Relaxed structures from a DFT study of interstitial O near the interface of amorphous HfO2 on amorphous InGaZn4O7

They can include metastable forms and reference structures, such as a clean host or a free molecule. Learned potentials proposed many of the starting structures, and made any amorphous part.

A periodic cell (Ga11Hf40In11O158Zn44), relaxed in r2SCAN:
264
Lattice="11 0 0 0 11 0 0 0 26.5684" pbc="T T T"
O 7.749 0.461 0.099
O 4.329 8.681 0.068
O 10.995 7.087 0.533
O 2.962 6.469 0.584
O 7.648 1.852 0.65
In 1.587 2.521 0.818
O 9.749 9.401 0.918
O 6.684 8.934 0.989
Zn 0.112 10.799 1.011
Zn 7.303 7.048 1.095
Zn 5.642 1.949 1.325
O 6.104 5.522 1.336
O 1.865 9.986 1.342
O 1.337 4.479 1.42
Zn 2.79 8.34 1.428
O 5.268 0.083 1.49
O 10.891 1.641 1.908
In 8.037 10.181 1.91
Zn 4.341 5.952 1.953
Zn 3.352 0.022 2.095
Ga 9.108 2.23 2.076
Zn 10.167 7.803 2.196
O 2.67 1.818 2.444
O 8.804 3.935 2.557
Zn 6.891 4.386 2.699
O 8.431 7.079 2.69
Zn 5.43 9.017 2.707
O 5.492 3.111 2.785
O 4.094 7.705 2.827
O 8.569 0.789 3.077
Zn 1.43 5.12 3.205
O 3.442 5.331 3.601
O 0.101 6.494 3.629
Zn 0.923 1.775 3.68
O 6.916 9.74 3.735
In 3.705 3.153 3.791
O 10.145 9.143 3.929
O 4.107 10.36 3.857
In 9.046 5.623 4.092
Zn 5.765 0.215 4.434
O 1.683 3.502 4.389
Zn 9.752 0.043 4.498
O 7.125 4.806 4.621
Ga 3.541 6.939 4.641
O 2.164 8.303 4.562
Ga 0.361 7.982 4.746
Zn 8.197 8.748 4.788
O 1.579 0.289 4.974
O 10.478 1.703 5.101
O 4.966 1.987 5.09
Ga 2.825 9.966 5.102
Zn 6.357 3.281 5.444
O 5.057 7.348 5.623
O 8.264 7.096 5.69
O 10.067 4.929 5.834
Zn 1.083 4.623 5.932
Zn 6.508 6.084 6.06
O 8.777 10.306 6.089
Zn 9.616 3.057 6.211
O 2.422 6.07 6.228
Ga 0.986 1.337 6.425
O 5.955 10.822 6.417
O 0.081 7.913 6.56
O 7.765 2.391 6.72
Zn 5.349 8.925 6.719
Zn 4.562 1.24 6.811
O 5.355 4.492 6.846
Ga 7.638 0.484 6.946
O 3.335 9.454 6.85
O 0.577 3.059 7.051
In 9.487 6.527 7.325
Zn 10.193 9.565 7.319
O 2.732 1.13 7.387
Zn 3.719 5.275 7.499
Zn 2.013 7.678 7.508
O 0.057 0.287 7.663
O 7.656 5.471 7.986
O 6.358 8.316 8.315
In 6.58 3.628 8.396
Ga 2.635 10.494 8.405
O 5.209 2.014 8.499
O 9.399 8.393 8.73
O 7.694 0.267 8.753
Zn 0.683 3.903 8.789
O 10.715 5.59 8.75
O 3.506 6.905 8.82
O 1.472 9.096 8.798
O 2.65 4.173 8.925
Zn 3.264 2.333 9.171
Ga 0.227 0.947 9.376
Zn 4.635 8.383 9.406
Zn 5.735 0.552 9.631
In 6.749 6.459 9.574
O 4.177 10.267 9.559
O 2.014 0.782 9.842
O 10.649 2.601 9.823
In 7.713 9.347 9.784
O 5.367 4.902 10.025
In 10.954 8.962 10.263
Zn 8.29 1.344 10.424
O 7.368 3.102 10.399
O 10.111 10.897 10.368
In 3.325 5.531 10.451
Ga 10.286 5.938 10.475
O 6.059 8.009 10.82
O 8.432 6.126 10.876
O 4.061 2.1 11.026
O 0.534 7.144 11.077
O 6.902 10.991 11.095
Zn 5.57 3.346 11.339
O 8.944 8.883 11.488
In 3.321 10.994 11.502
Zn 8.426 4.257 11.602
O 10.428 4.557 11.718
Zn 10.775 2.618 11.768
O 1.587 9.808 11.927
O 2.299 4.613 12.08
O 3.72 6.912 12.088
Zn 2.064 7.968 12.158
Zn 9.445 10.624 12.242
O 9.092 1.592 12.301
Zn 2.747 2.679 12.383
Zn 8.308 7.397 12.521
Ga 5.184 7.969 12.525
O 4.715 9.751 12.569
Zn 6.389 10.787 12.943
O 1.027 1.828 12.98
Zn 0.596 5.445 13.05
O 5.15 4.016 13.151
O 6.551 7.059 13.4
O 3.729 0.946 13.464
O 8.184 4.108 13.537
Zn 3.494 5.123 13.615
Zn 1.056 10.873 13.681
O 6.547 1.619 13.795
O 1.404 7.123 13.768
Ga 8.276 2.274 13.857
Zn 6.484 5.11 13.931
O 9.552 6.681 13.853
O 10.219 9.979 13.897
Zn 10.757 8.123 14.319
O 7.172 9.617 14.31
O 2.961 3.218 14.385
O 10.946 4.273 14.62
Zn 4.087 10.276 14.587
Hf 4.812 2.244 14.677
O 4.532 8.241 14.739
O 2.186 9.748 14.881
Hf 1.148 2.699 14.981
O 9.317 1.534 15.186
Hf 9.272 5.256 15.279
O 3.124 5.771 15.438
Hf 2.599 7.729 15.397
Hf 8.769 10.317 15.405
Hf 6.525 7.867 15.518
O 0.975 0.876 15.635
O 7.252 5.903 15.575
O 4.785 0.71 16.038
O 5.109 3.786 16.042
O 0.662 7.944 16.145
O 8.483 8.344 16.121
O 8.187 3.768 16.207
O 7.575 0.453 16.602
O 10.268 9.986 16.68
O 1.865 3.314 16.806
Hf 1.325 10.263 16.863
O 5.396 6.581 17.017
O 5.896 9.113 17.035
Hf 3.399 4.654 17.122
O 9.783 6.006 17.059
Hf 8.761 2.093 17.206
O 2.925 8.779 17.169
Hf 6.61 4.736 17.343
Hf 10.144 7.984 17.482
Hf 5.857 0.076 17.679
O 10.269 3.505 18.038
O 1.955 0.669 18.11
Hf 4.485 7.949 18.179
O 10.15 1.029 18.32
O 7.273 2.871 18.328
O 2.984 6.248 18.338
Hf 0.93 2.29 18.498
O 4.911 4.294 18.494
O 7.7 5.86 18.738
O 0.44 9.294 18.663
O 8.794 8.666 18.931
O 4.719 9.906 18.999
O 7.464 0.26 19.083
Hf 9.602 5.113 19.141
O 5.139 1.511 19.246
O 2.328 3.811 19.204
O 0.195 6.674 19.173
Hf 9.345 10.618 19.592
O 5.613 7.402 19.829
Hf 4.205 3.264 20.08
Hf 1.816 5.681 20.057
Hf 7.664 7.62 20.221
Hf 7.217 2.009 20.312
O 8.655 3.639 20.393
Hf 1.133 8.898 20.446
O 0.639 2.004 20.499
Hf 4.418 0.013 20.608
O 10.95 4.655 20.731
O 2.716 7.57 20.666
O 2.453 10.379 20.695
O 8.976 1.147 20.881
O 8.985 6.379 20.92
O 5.924 3.453 21.108
O 10.875 10.402 21.055
O 3.376 1.726 21.183
O 3.538 4.958 21.222
O 8.374 9.526 21.304
Hf 10.043 2.77 21.548
O 6.185 0.576 21.56
Hf 4.696 7.385 21.681
Hf 1.619 0.836 21.906
O 4.829 9.438 21.867
O 10.977 7.97 22.01
O 6.767 7.902 22.123
O 1.398 5.894 22.309
Hf 10.206 5.913 22.455
Hf 6.773 9.951 22.62
O 5.666 5.9 22.719
O 7.857 2.57 22.766
O 1.634 3.085 22.839
Hf 9.981 9.932 22.917
O 10.832 1.146 23.004
Hf 6.491 4.104 22.975
O 1.446 9.749 23.043
Hf 2.847 4.537 23.112
O 10.268 3.966 23.2
O 8.257 5.537 23.441
O 3.592 7.491 23.375
Hf 1.547 7.689 23.431
O 4.58 3.445 23.602
O 8.301 10.94 23.608
O 2.546 0.899 23.774
O 8.864 8.33 23.792
Hf 7.13 7.139 24.127
O 10.954 6.753 24.436
Hf 0.427 2.534 24.523
O 6.186 9.035 24.492
Hf 7.791 1.624 24.635
O 2.457 5.721 24.744
O 5.831 0.832 24.754
Hf 4.045 1.916 24.929
Zn 9.07 4.28 24.912
O 10.733 9.775 24.861
O 7.096 3.662 24.976
Hf 1.839 10.441 25.046
O 9.537 2.196 25.205
O 5.623 6.249 25.299
O 2.071 8.41 25.279
O 2.281 3.032 25.448
Hf 3.882 7.194 25.432
O 10.894 4.217 25.705
Hf 9.887 8.116 25.669
O 3.639 0.086 25.881
O 8.207 7.032 25.924
O 0.832 0.944 26.019
Zn 5.846 4.498 26.243
Hf 5.544 10.19 26.188
Hf 1.115 5.643 26.355
O 4.735 2.928 26.505

A periodic cell (Ga11Hf40In11O158Zn44, charge -1, net moment 1 μB), relaxed in r2SCAN:
264
Lattice="11 0 0 0 11 0 0 0 26.5684" pbc="T T T"
O 4.309 8.546 0.144
O 10.936 7.063 0.531
O 2.941 6.381 0.609
O 7.799 2.259 0.681
In 1.57 2.488 0.823
O 9.758 9.408 0.939
Zn 0.149 10.772 1.082
Zn 7.31 6.992 1.168
O 6.556 8.781 1.202
Zn 5.906 1.915 1.333
O 6.134 5.431 1.301
O 1.277 4.44 1.448
O 1.908 9.958 1.371
O 5.287 0.104 1.488
Zn 2.807 8.288 1.474
In 7.93 10.224 1.792
O 10.894 1.633 1.921
Ga 9.097 2.281 2.028
Zn 4.374 5.884 1.955
Zn 3.413 0.012 2.098
Zn 10.154 7.816 2.213
O 2.666 1.785 2.443
Zn 6.957 4.318 2.691
O 5.496 3.096 2.753
O 8.896 3.937 2.758
O 8.439 7.082 2.769
O 4.075 7.613 2.877
Zn 5.45 8.893 2.87
O 8.556 0.782 2.999
Zn 1.433 5.082 3.224
O 3.451 5.265 3.611
Zn 0.908 1.756 3.68
O 0.124 6.474 3.658
In 3.714 3.104 3.764
O 6.942 9.759 3.771
O 10.178 9.131 3.942
O 4.139 10.309 3.874
In 9.07 5.597 4.135
Zn 9.672 0.043 4.442
Zn 5.788 0.213 4.429
O 1.687 3.461 4.408
O 7.096 4.826 4.626
O 2.177 8.283 4.599
Ga 3.533 6.885 4.655
Zn 8.234 8.689 4.701
Ga 0.377 7.965 4.762
O 1.63 0.298 4.977
O 10.475 1.653 5.12
O 4.984 1.972 5.087
Ga 2.842 9.948 5.109
Zn 6.349 3.293 5.432
O 5.051 7.343 5.631
O 8.274 7.095 5.722
Zn 1.094 4.59 5.937
O 10.08 4.915 5.888
Zn 6.511 6.093 6.053
O 8.779 10.308 6.083
Zn 9.621 3.033 6.196
O 2.43 6.044 6.234
Ga 0.992 1.312 6.419
O 5.949 10.817 6.438
O 0.098 7.906 6.582
O 7.763 2.387 6.719
Zn 5.359 8.923 6.712
Zn 4.567 1.236 6.81
Ga 7.64 0.476 6.938
O 5.365 4.495 6.863
O 3.333 9.445 6.871
O 0.581 3.027 7.064
In 9.499 6.521 7.342
Zn 10.17 9.558 7.292
O 2.747 1.131 7.406
Zn 3.727 5.264 7.508
Zn 2.025 7.681 7.507
O 0.109 0.238 7.675
O 7.676 5.461 8.017
O 6.36 8.314 8.321
In 6.6 3.621 8.387
Ga 2.631 10.492 8.413
O 5.217 2.019 8.5
O 9.405 8.396 8.737
O 7.705 0.268 8.75
Zn 0.677 3.902 8.785
O 10.734 5.6 8.775
O 3.516 6.899 8.82
O 1.513 9.069 8.849
O 2.645 4.172 8.933
Zn 3.266 2.331 9.162
Ga 0.23 0.946 9.372
Zn 4.63 8.389 9.401
Zn 5.738 0.55 9.618
In 6.742 6.459 9.577
O 4.181 10.273 9.568
O 10.63 2.596 9.81
In 7.712 9.347 9.78
O 2.011 0.785 9.855
O 5.362 4.908 10.037
In 10.954 8.961 10.257
Zn 8.288 1.35 10.413
O 7.368 3.108 10.402
O 10.117 10.897 10.369
In 3.324 5.536 10.453
Ga 10.28 5.947 10.491
O 6.052 8.011 10.822
O 8.426 6.139 10.889
O 4.056 2.111 11.025
O 0.512 7.155 11.12
O 6.899 10.997 11.088
Zn 5.566 3.352 11.334
In 3.321 0 11.502
O 8.932 8.891 11.49
Zn 8.415 4.27 11.603
O 10.42 4.561 11.726
Zn 10.762 2.624 11.752
O 1.59 9.818 11.945
O 2.288 4.629 12.079
O 3.712 6.919 12.096
Zn 2.061 7.979 12.179
Zn 9.445 10.633 12.232
O 9.082 1.601 12.294
Zn 2.736 2.692 12.366
Zn 8.299 7.413 12.532
Ga 5.181 7.972 12.523
O 4.712 9.754 12.577
Zn 6.384 10.796 12.933
O 1.017 1.84 12.958
Zn 0.594 5.465 13.05
O 5.145 4.026 13.147
O 6.541 7.063 13.406
O 3.713 0.948 13.458
O 8.179 4.127 13.538
Zn 3.491 5.134 13.615
Zn 1.064 10.878 13.678
O 6.54 1.63 13.785
Ga 8.267 2.294 13.845
O 1.404 7.136 13.795
Zn 6.478 5.116 13.941
O 9.544 6.71 13.873
O 10.217 9.991 13.884
Zn 10.768 8.145 14.327
O 7.161 9.618 14.297
O 2.946 3.224 14.366
O 10.931 4.293 14.617
Zn 4.093 10.284 14.593
Hf 4.799 2.249 14.667
O 4.526 8.244 14.752
O 2.198 9.752 14.893
Hf 1.13 2.708 14.952
O 9.31 1.549 15.169
Hf 9.276 5.287 15.299
O 3.114 5.779 15.435
Hf 2.603 7.74 15.434
Hf 8.751 10.344 15.374
Hf 6.504 7.872 15.53
O 0.978 0.881 15.599
O 7.254 5.918 15.582
O 4.783 0.712 16.026
O 5.079 3.787 16.018
O 8.466 8.381 16.135
O 8.2 3.786 16.203
O 0.666 7.998 16.17
O 7.561 0.47 16.576
O 10.257 10.033 16.642
O 1.825 3.335 16.776
Hf 1.328 10.29 16.856
O 5.388 6.591 17.026
O 5.883 9.121 17.032
Hf 3.381 4.653 17.117
O 9.845 6.071 17.065
Hf 8.741 2.104 17.192
O 2.93 8.795 17.204
Hf 6.602 4.726 17.348
Hf 10.108 8.079 17.469
Hf 5.859 0.085 17.681
O 1.969 0.714 18.068
O 10.236 3.559 18.061
Hf 4.492 7.944 18.216
O 10.154 1.067 18.281
O 7.214 2.826 18.281
O 2.984 6.253 18.328
Hf 0.915 2.313 18.475
O 4.885 4.277 18.479
O 7.717 5.776 18.661
O 0.365 9.404 18.666
O 8.79 8.685 18.973
O 4.748 9.896 19.009
O 7.484 0.253 19.062
Hf 9.624 5.235 19.101
O 5.11 1.491 19.221
O 2.307 3.828 19.164
O 0.236 6.812 19.257
Hf 9.39 10.646 19.587
O 5.677 7.476 19.875
Hf 4.163 3.235 20.057
Hf 1.84 5.684 20.079
O 8.69 3.602 20.213
Hf 7.208 2.001 20.289
Hf 7.678 7.798 20.396
Hf 1.089 8.831 20.416
O 0.68 1.979 20.464
Hf 4.395 0.002 20.597
O 2.762 7.585 20.629
O 2.428 10.34 20.593
O 10.943 4.675 20.691
O 9.016 1.162 20.839
O 8.929 6.393 20.933
O 5.869 3.449 21.051
O 10.893 10.378 21.079
O 3.357 1.688 21.189
O 3.505 4.924 21.195
O 8.37 9.599 21.353
O 6.173 0.614 21.535
Hf 10.105 2.791 21.527
Hf 4.699 7.498 21.715
Hf 1.611 0.748 21.865
O 10.95 7.989 22.035
O 4.724 9.531 21.976
O 8.023 2.948 22.225
O 6.714 8.088 22.228
O 1.383 5.925 22.293
Hf 10.189 5.938 22.484
O 5.763 5.943 22.588
O 1.648 3.139 22.846
O 10.838 1.16 22.925
Hf 6.466 4.134 22.903
Hf 9.864 10.02 22.916
Hf 6.637 10.16 22.867
O 1.629 9.715 23.024
Hf 2.85 4.587 23.115
O 10.313 3.989 23.169
O 3.561 7.307 23.363
O 8.284 5.569 23.497
Hf 1.517 7.699 23.456
O 8.29 0.086 23.636
O 4.57 3.465 23.555
O 2.417 0.958 23.793
O 8.787 8.417 23.845
Hf 7.114 7.152 24.142
O 5.843 0.676 24.431
O 10.899 6.762 24.435
Hf 0.52 2.448 24.5
O 5.995 8.911 24.543
Hf 4.095 1.86 24.844
O 7.142 3.477 24.784
Zn 9.1 4.107 24.801
O 2.395 5.673 24.79
O 10.779 9.736 24.782
O 9.559 2.089 25.034
Hf 1.87 10.405 25.043
O 5.604 6.1 25.221
Hf 7.751 1.433 25.25
O 2.107 8.371 25.289
O 2.382 2.948 25.504
Hf 3.877 7.105 25.456
O 10.942 4.101 25.696
Hf 9.842 8.158 25.688
O 3.692 0.021 25.791
O 0.837 0.886 26.032
O 8.144 7.111 25.961
Zn 5.98 4.392 26.191
Hf 5.538 10.059 26.241
O 5 2.724 26.362
Hf 1.067 5.603 26.39
O 7.499 10.777 26.355

A periodic cell (Ga11Hf40In11O158Zn44), relaxed in r2SCAN:
264
Lattice="11 0 0 0 11 0 0 0 26.5684" pbc="T T T"
O 4.37 8.609 0.212
O 10.961 7.097 0.549
O 2.954 6.472 0.684
In 1.443 2.49 0.855
O 6.78 8.904 0.924
O 9.733 9.469 0.854
Zn 0.188 10.75 1.039
Zn 7.371 7.055 1.106
O 6.186 5.515 1.304
Zn 5.925 1.756 1.447
O 1.286 4.455 1.494
Zn 2.848 8.336 1.522
O 5.167 10.952 1.535
O 1.855 9.929 1.581
In 7.999 10.456 1.59
O 10.864 1.519 2.03
Zn 4.441 5.984 1.978
Zn 3.328 0.039 2.186
Zn 10.191 7.898 2.179
O 7.776 1.376 2.349
O 2.62 1.838 2.481
O 5.359 3.235 2.518
Zn 5.545 9.088 2.505
Ga 9.293 2.32 2.715
O 8.886 4.085 2.67
Zn 6.915 4.321 2.689
O 8.448 7.221 2.774
O 4.251 7.758 2.91
Zn 1.481 5.15 3.239
O 3.461 5.385 3.621
O 7.051 9.905 3.578
Zn 0.978 1.817 3.72
In 3.736 3.183 3.738
O 0.124 6.487 3.654
O 10.258 9.153 3.907
O 4.004 10.564 4.03
In 9.05 5.673 4.112
Zn 5.813 0.209 4.369
Zn 8.222 8.654 4.448
O 9.954 1.861 4.49
O 1.722 3.497 4.455
O 7.084 4.864 4.607
Ga 3.622 7.008 4.628
O 2.197 8.33 4.579
Zn 10.137 10.927 4.707
Ga 0.407 7.939 4.767
O 5.055 2.044 5.012
O 1.272 0.274 5.094
Ga 2.741 10.009 5.171
Zn 6.386 3.345 5.478
O 8.283 7.169 5.666
O 5.051 7.355 5.738
Zn 1.055 4.671 5.922
O 10.055 4.941 5.859
Zn 9.574 3.042 6.08
Zn 6.537 6.123 6.093
O 8.907 10.38 6.107
O 2.392 6.079 6.26
O 6.021 10.831 6.376
Ga 1.191 1.337 6.637
O 0.099 7.922 6.575
O 7.78 2.408 6.729
Zn 5.375 8.973 6.741
Zn 4.687 1.29 6.751
Ga 7.701 0.491 6.934
O 0.464 2.98 6.927
O 5.359 4.484 6.871
O 3.301 9.475 6.888
In 9.474 6.561 7.323
O 2.865 1.121 7.389
Zn 10.211 9.556 7.37
Zn 3.725 5.293 7.477
Zn 2.003 7.66 7.545
O 0.111 0.291 7.709
O 7.634 5.519 7.968
O 6.359 8.341 8.349
In 6.593 3.644 8.413
O 5.242 2.007 8.49
Ga 2.672 10.454 8.463
O 7.712 0.266 8.748
Zn 0.65 3.879 8.715
O 10.695 5.564 8.732
O 3.501 6.896 8.838
O 9.412 8.382 8.752
O 1.468 9.083 8.837
O 2.614 4.144 8.874
Zn 3.329 2.355 9.196
Ga 0.244 0.926 9.442
Zn 4.642 8.356 9.449
Zn 5.755 0.538 9.617
In 6.741 6.458 9.602
O 4.205 10.249 9.589
O 2.05 0.776 9.824
O 10.681 2.598 9.813
In 7.719 9.341 9.799
O 5.349 4.892 10.016
In 10.959 8.94 10.314
Zn 8.275 1.354 10.426
O 7.375 3.12 10.401
In 3.292 5.509 10.44
O 10.112 10.877 10.387
Ga 10.286 5.916 10.465
O 8.434 6.124 10.876
O 6.055 7.992 10.857
O 4.079 2.1 11.03
O 0.547 7.105 11.076
O 6.91 10.983 11.093
Zn 5.578 3.356 11.354
O 8.944 8.864 11.502
In 3.331 10.986 11.521
Zn 8.414 4.273 11.637
O 10.415 4.555 11.726
Zn 10.768 2.632 11.772
O 1.587 9.795 11.919
O 2.284 4.595 12.063
O 3.713 6.888 12.091
Zn 2.071 7.957 12.179
Zn 9.417 10.628 12.245
O 9.082 1.602 12.29
Zn 2.743 2.67 12.388
Zn 8.299 7.386 12.551
Ga 5.169 7.947 12.573
O 4.711 9.738 12.58
Zn 6.379 10.778 12.941
O 1.017 1.827 12.967
Zn 0.559 5.459 13.07
O 5.141 4.014 13.15
O 3.706 0.941 13.448
O 6.545 7.023 13.42
O 8.174 4.109 13.559
Zn 3.486 5.132 13.589
Zn 1.049 10.87 13.688
O 6.54 1.615 13.775
O 1.388 7.126 13.782
Ga 8.27 2.278 13.861
O 9.55 6.669 13.884
O 10.21 9.975 13.876
Zn 6.474 5.082 13.983
Zn 10.748 8.129 14.335
O 7.162 9.585 14.28
O 2.947 3.212 14.39
O 10.929 4.278 14.636
Zn 4.075 10.265 14.597
Hf 4.802 2.236 14.665
O 4.516 8.214 14.722
O 2.182 9.725 14.881
Hf 1.133 2.699 14.984
O 9.317 1.528 15.176
Hf 9.281 5.269 15.351
O 3.113 5.764 15.407
Hf 2.578 7.722 15.432
Hf 8.74 10.326 15.366
Hf 6.496 7.845 15.535
O 0.987 0.859 15.593
O 7.26 5.897 15.614
O 4.761 0.69 16.011
O 5.107 3.774 16.007
O 8.464 8.352 16.12
O 8.2 3.76 16.222
O 0.644 7.947 16.168
O 7.53 0.463 16.534
O 10.249 10.008 16.62
O 1.827 3.321 16.811
Hf 1.309 10.291 16.872
O 5.362 6.569 17.017
O 5.864 9.1 17.014
Hf 3.384 4.637 17.084
O 9.818 6.038 17.134
Hf 8.729 2.066 17.212
O 2.898 8.788 17.197
Hf 6.593 4.705 17.365
Hf 10.089 8.047 17.468
Hf 5.842 0.065 17.66
O 1.929 0.717 18.086
O 10.242 3.521 18.059
Hf 4.45 7.915 18.209
O 10.146 1.039 18.298
O 7.231 2.845 18.312
O 2.957 6.218 18.282
Hf 0.891 2.322 18.535
O 4.866 4.247 18.471
O 7.67 5.78 18.724
O 0.307 9.415 18.665
O 8.742 8.675 18.925
O 7.495 0.273 19.001
O 4.733 9.873 18.977
O 5.082 1.482 19.201
O 2.289 3.8 19.242
Hf 9.541 5.103 19.187
O 0.302 6.871 19.348
Hf 9.371 10.608 19.567
O 5.649 7.426 19.837
Hf 4.17 3.229 20.072
Hf 1.852 5.683 20.08
Hf 7.196 1.97 20.296
Hf 7.66 7.721 20.322
O 8.63 3.632 20.366
Hf 1.054 8.759 20.381
O 0.594 2.008 20.541
O 2.791 7.602 20.54
O 2.381 10.309 20.527
Hf 4.343 10.971 20.552
O 10.923 4.675 20.761
O 8.974 1.108 20.851
O 8.986 6.418 20.903
O 5.891 3.407 21.069
O 3.605 5.044 21.14
O 10.874 10.352 21.08
O 3.307 1.666 21.166
O 8.346 9.527 21.309
O 6.156 0.515 21.427
Hf 9.95 2.736 21.617
Hf 4.68 7.43 21.661
Hf 1.565 0.696 21.805
O 4.688 9.469 21.919
O 10.914 8.01 22.092
O 6.696 8 22.177
O 1.425 6.003 22.281
Hf 10.242 5.89 22.432
O 7.897 2.556 22.644
O 5.68 5.896 22.664
Hf 6.588 10.075 22.754
Hf 6.598 4.101 22.889
Hf 9.828 9.924 22.875
O 10.866 1.193 22.978
O 1.85 3.417 23.017
O 1.703 9.736 22.982
Hf 3.118 4.831 23.135
O 10.299 3.941 23.258
O 3.527 7.239 23.341
O 8.282 5.559 23.351
Hf 1.494 7.739 23.482
O 4.675 3.494 23.61
O 8.255 10.97 23.579
O 2.368 1.058 23.754
O 8.75 8.367 23.861
Hf 7.084 7.076 24.108
O 5.756 0.598 24.21
Hf 0.709 2.545 24.428
O 10.937 6.715 24.477
O 5.959 8.857 24.516
O 10.826 9.627 24.7
Hf 7.637 1.56 24.786
Hf 4.103 1.905 24.826
O 7.192 3.683 24.842
O 2.479 5.687 24.896
O 9.653 1.867 25.04
Zn 9.156 4.232 24.981
Hf 1.865 10.457 24.966
O 5.576 6.133 25.275
O 2.177 8.445 25.281
Hf 3.9 7.194 25.494
Hf 9.838 8.091 25.648
O 3.686 0.025 25.721
O 2.509 2.892 25.661
O 0.071 4.055 25.721
O 8.217 6.9 25.897
O 0.876 0.869 26.06
Hf 5.539 10.14 26.094
O 8.974 2.468 26.224
Zn 5.969 4.406 26.234
O 7.287 0.244 26.304
O 5.352 2.509 26.276
Hf 1.121 5.628 26.434
